First-principles data

formula  system  functional  remark  result
amorphous form of InGaZnO$_4$  Ga atom (bonded to 4 O at 1.81 to 1.87 Å) (the lower in coupling of 2 such), quenched, defect-free, sample ID 4  r2SCAN with semicore states  such values missed their lab check; a learned potential made the glass  quadrupole coupling C_Q of ⁷¹Ga -13.0 MHz
amorphous oxide of Ga and Zn in the atomic ratio 5:1  Ga atom (bonded to 4 O at 1.82 to 1.87 Å), quenched, defect-free, sample ID 2  r2SCAN with semicore states  such values missed their lab check; a learned potential made the glass  quadrupole coupling C_Q of ⁷¹Ga 22.5 MHz
amorphous In-Ga-Zn-O (In:Ga:Zn = 1:1:4)  Ga atom (bonded to 4 O; 3.97 Å from the defect) at an O vacancy (charge 0; the missing O was bonded to 1 In, 1 Ga and 1 Zn; nearest metals Ga at 1.4 Å, Zn at 1.5 Å, In at 2.8 Å, Ga at 3.3 Å and Zn at 3.5 Å)  r2SCAN  such values missed their lab check; a learned potential made the glass  quadrupole coupling C_Q of ⁷¹Ga 13.0 MHz; field-gradient asymmetry η 0.78
amorphous In-Ga-Zn-O (In:Ga:Zn = 1:3:6)  Ga atom (bonded to 4 O; 3.59 Å from the defect) at an O vacancy holding one H (charge +1; as H on metal; the missing O was bonded to 1 Ga and 3 Zn; nearest metals Ga at 1.7 Å, Zn at 2.1 Å, Zn at 2.4 Å, Zn at 2.8 Å and Zn at 3.3 Å)  LAK on r2SCAN geometries  such values missed their lab check; a learned potential made the glass  quadrupole coupling C_Q of ⁷¹Ga -14.4 MHz
amorphous In-Ga-Zn-O (In:Ga:Zn = 2:1:2)  Ga atom (bonded to 5 O; 3.55 Å from the defect) at an O vacancy holding one H (charge +1; as H on metal; the missing O was bonded to 1 In, 1 Ga and 1 Zn; nearest metals Ga at 1.8 Å, Zn at 1.9 Å, In at 2.2 Å, In at 3.5 Å and Ga at 3.5 Å)  LAK on r2SCAN geometries  such values missed their lab check; a learned potential made the glass  quadrupole coupling C_Q of ⁷¹Ga 16.1 MHz
amorphous oxide of In and Ga in the atomic ratio 1:5  Ga atom (bonded to 4 O; 3.18 Å from the defect) at interstitial H (charge -1; as H on metal; nearest metals Ga at 1.6 Å, Ga at 2.0 Å, Ga at 2.4 Å, In at 3.1 Å and Ga at 3.2 Å)  r2SCAN  such values missed their lab check; a learned potential made the glass; usually not the lowest form at this charge  quadrupole coupling C_Q of ⁷¹Ga 9.6 MHz; field-gradient asymmetry η 0.62
amorphous Ga-Zn oxide (Ga:Zn = 2:1)  Ga atom (bonded to 4 O at 1.83 to 1.87 Å), defect-free, quenched sample 1  HSE06 on r2SCAN geometries  such values missed their lab check; a learned potential made the glass  quadrupole coupling C_Q of ⁷¹Ga -16.3 MHz
amorphous In-Ga-Zn-O (In:Ga:Zn = 3:1:1)  Ga atom (bonded to 5 O; 2.85 Å from the defect) at interstitial H (charge +1; as a hydroxyl; nearest metals In at 2.6 Å, In at 2.7 Å, In at 2.8 Å, Ga at 2.8 Å and In at 3.0 Å)  r2SCAN  such values missed their lab check; a learned potential made the glass  quadrupole coupling C_Q of ⁷¹Ga 15.1 MHz; field-gradient asymmetry η 0.37
amorphous In-Ga-Zn oxide (In:Ga:Zn = 1:3:2)  Ga atom (bonded to 5 O at 1.82 to 2.21 Å), defect-free, quenched sample 4  r2SCAN with semicore states  such values missed their lab check; a learned potential made the glass  quadrupole coupling C_Q of ⁷¹Ga 27.4 MHz
amorphous form of Ga$_2$O$_3$  Ga atom (bonded to 4 O; 3.60 Å from the defect) at interstitial H (charge -1; as H on metal; nearest metals Ga at 1.5 Å, Ga at 3.0 Å, Ga at 3.1 Å, Ga at 3.1 Å and Ga at 3.2 Å)  HSE06 on r2SCAN geometries  such values missed their lab check; a learned potential made the glass; usually not the lowest form at this charge  quadrupole coupling C_Q of ⁷¹Ga -25.0 MHz
amorphous In-Ga-Zn-O (In:Ga:Zn = 2:1:3)  Ga atom (bonded to 4 O at 1.83 to 1.87 Å), quenched, defect-free, sample ID 2  LAK on r2SCAN geometries  such values missed their lab check; a learned potential made the glass  quadrupole coupling C_Q of ⁷¹Ga -8.4 MHz
amorphous oxide of In and Ga in the atomic ratio 3:1  Ga atom (bonded to 4 O; 2.95 Å from the defect) at interstitial H (charge +1; as a hydroxyl; nearest metals Ga at 2.5 Å, In at 2.7 Å, Ga at 2.9 Å, Ga at 3.2 Å and In at 3.2 Å)  r2SCAN  such values missed their lab check; a learned potential made the glass  quadrupole coupling C_Q of ⁷¹Ga 20.1 MHz; field-gradient asymmetry η 0.39
amorphous In-Ga-Zn-O (In:Ga:Zn = 2:2:1)  Ga atom (bonded to 4 O at 1.80 to 1.89 Å), quenched, defect-free, sample ID 3  HSE06 on r2SCAN geometries  such values missed their lab check; a learned potential made the glass  quadrupole coupling C_Q of ⁷¹Ga 20.8 MHz
amorphous In-Ga-Zn-O (In:Ga:Zn = 2:1:1)  Ga atom (bonded to 4 O; 2.33 Å from the defect) at an O vacancy holding two H (charge +2; as one H on metal and a hydroxyl; the missing O was bonded to 1 In, 1 Ga and 2 Zn; nearest metals In at 1.8 Å, Zn at 2.0 Å, Zn at 2.2 Å, Ga at 2.4 Å and Zn at 3.6 Å)  LAK on r2SCAN geometries  such values missed their lab check; a learned potential made the glass  quadrupole coupling C_Q of ⁷¹Ga 20.5 MHz
amorphous In-Ga-Zn-O (In:Ga:Zn = 1:1:2)  Ga atom (bonded to 4 O; 3.10 Å from the defect) at an O vacancy holding one H (charge +1; as H on metal; the missing O was bonded to 1 In and 2 Zn; nearest metals Zn at 1.8 Å, In at 2.0 Å, Zn at 2.8 Å, Zn at 2.9 Å and Zn at 3.0 Å)  LAK on r2SCAN geometries  such values missed their lab check; a learned potential made the glass  quadrupole coupling C_Q of ⁷¹Ga 10.6 MHz